Computed values

r²SCAN run on Ag2 Eu3 (space group P4/mbm) finished: volumetric mass density = 7.26 g/cm3, signed distance to the hull of all other phases (positive above) = 2 meV/atom, energy of cohesion = 2.71 eV per atom, D(E_F) = 0.84 per eV per atom
GGA-PBE run on B1 Fe1 Ta1 (space group P-62m), nonmagnetic calculation finished: bulk modulus K = 291 GPa
r²SCAN+rVV10 run on Hg3 K4 O4 (space group P4/mmm) finished: volumetric mass density = 5.60 g/cm3, signed distance to the hull of all other phases (positive above) = 34 meV/atom, energy of cohesion = 2.65 eV per atom
HSE06 run on B2 Be1 C2 (space group Cc) finished: computed direct gap E_g^dir = 2.29 eV
r²SCAN run on Cs4 Np2 O9 Rb2 (space group Cmmm) finished: max. atomic moment = 0.99 μ_B, volume magnetization μ_0M = 0.00 T, energy advantage of parallel spin alignment over the best alternative arrangement = -11 meV per magnetic atom
r²SCAN+rVV10 run on S4 Sc2 Y1 (space group Cmcm) finished: V/N = 20 Å³/atom
r²SCAN run on Yb3BiN (space group Pm-3m) finished: volumetric mass density = 11.05 g/cm3, energy of cohesion = 3.85 eV per atom, D(E_F) = 0.82 per eV per atom
r²SCAN+rVV10 run on RbSrBr3 (space group Pnma) finished: volumetric mass density = 3.66 g/cm3, signed distance to the hull of all other phases (positive above) = 27 meV/atom, energy of cohesion = 3.69 eV per atom
r²SCAN+D3 run on antarcticite (CaCl2·6H2O) finished: total magnetic moment per atom = 0.0 μ_B/atom
HSEsol run on Ca1 Se4 Y2 (space group P2/m) finished: total magnetic moment per atom = 0.0 μ_B/atom
r²SCAN run on Ba1 K1 S4 Ta1 (space group I-4) finished: V/N = 31 Å³/atom
r²SCAN run on Ca3P3N7 (space group Cc) finished: volumetric mass density = 3.20 g/cm3, signed distance to the hull of all other phases (positive above) = 110 meV/atom, energy of cohesion = 4.91 eV per atom